Calculated properties

Task: estimate the r²SCAN result for Zr8C5N3 (0001) (R-3m) (terminated by 2 N (out of CN3), with 4 Zr beneath).
Answer: E_vac − E_F 4.8 eV

Task: estimate the r²SCAN result for the (001) surface of Ni9AlB8 (Cmcm) (ending in Ni2AlB2 over Ni2B).
Answer: E_vac − E_F 5.0 eV

Q: What does r²SCAN give for the (110) surface of L12 Mg3In (Pm-3m) (ending in 2 Mg over MgIn)?
A: The E_vac − E_F is 3.7 eV.

Task: estimate the r²SCAN result for YMgPd (11-20) (P-62m) (terminated by a half-occupied layer of Mg, with 2 Y beneath).
Answer: E_vac − E_F 3.0 eV

Q: What does r²SCAN give for the (001) surface of CuMg6ZnO8 (P4/mmm) (ending in CuMgO2 over Mg2O2)?
A: The E_vac − E_F is 4.5 eV.

Task: estimate the r²SCAN result for Zr6RuTe2 (10-10) (P-62m) (Zr-terminated, with Te beneath).
Answer: E_vac − E_F 3.7 eV

Task: estimate the r²SCAN result for Gd2Ni2In (110) (Cmmm) (Gd-terminated, with Ni beneath).
Answer: E_vac − E_F 2.9 eV

Task: estimate the r²SCAN result for the (111) surface of Cu2HgGeTe2S2 (Fmm2) (ending in Te over Cu).
Answer: E_vac − E_F 5.3 eV

Q: What does r²SCAN give for Pt2B (010) (Pnnm) (Pt-terminated, with B beneath)?
A: The E_vac − E_F is 5.0 eV.

Task: estimate the r²SCAN result for LaSn (001) (Cmcm) (LaSn-terminated, with LaSn beneath).
Answer: E_vac − E_F 3.1 eV

Task: estimate the r²SCAN result for Nb3VO8 (100) (Cm) (terminated by a half-occupied layer of O, with O and Nb beneath).
Answer: E_vac − E_F 5.4 eV

Task: estimate the r²SCAN result for the (101) surface of LaAuGa (Imm2) (ending in 2 Au over 2 Ga).
Answer: E_vac − E_F 4.3 eV

Task: estimate the r²SCAN result for LuIr3B2 (0001) (P6/mmm) (terminated by a half-occupied layer of LuB2, with 3 Ir beneath).
Answer: E_vac − E_F 3.5 eV

Task: estimate the r2SCAN+rVV10 result for the (010) surface of Y3SbTe2 (Immm) (ending in Y3SbTe2 over Y3SbTe2).
Answer: E_vac − E_F 3.1 eV

Task: estimate the r2SCAN+rVV10 result for the (10-1) surface of La3BiAsO (P21/m) (ending in Bi over 2 La).
Answer: E_vac − E_F 3.8 eV

Q: What does r²SCAN give for L12 Fe3Ga (110) (Pm-3m) (terminated by 2 Fe, with FeGa beneath)?
A: The E_vac − E_F is 3.9 eV.

Task: estimate the r²SCAN result for Mg2Ni3Si Laves phase (01-12) (Mg-terminated, with 2 Ni beneath).
Answer: E_vac − E_F 3.6 eV

Task: estimate the r²SCAN result for Y2FeGa8 (101) (P4/mmm) (terminated by a half-occupied layer of Ga, with Ga and Y beneath).
Answer: E_vac − E_F 3.8 eV

Q: What does r²SCAN give for GdZnTl (10-11) (P6_3/mmc) (terminated by a half-occupied layer of Zn, with Gd beneath)?
A: The E_vac − E_F is 3.3 eV.

Task: estimate the r²SCAN result for La2Ni4GaSb3 (001) (P-4m2) (terminated by a half-occupied layer of La, with Sb beneath).
Answer: E_vac − E_F 2.7 eV

Task: estimate the r2SCAN+rVV10 result for Y8P3Te4S (01-12) (R-3m) (terminated by 2 Y, with P2Te2 beneath).
Answer: E_vac − E_F 3.0 eV

Q: What does r²SCAN give for MgZrZnGa (010) (Pmmm) (ZrZn-terminated, with MgGa beneath)?
A: The E_vac − E_F is 3.9 eV.

Task: estimate the r²SCAN result for the (01-12) surface of Sm2Co5Ga2 (R-3m) (ending in Sm over 2 Co).
Answer: E_vac − E_F 3.2 eV

Q: What does r²SCAN give for Sr2CaSn5 (111) (Cmcm) (Ca-terminated, with Sr beneath)?
A: The E_vac − E_F is 3.1 eV.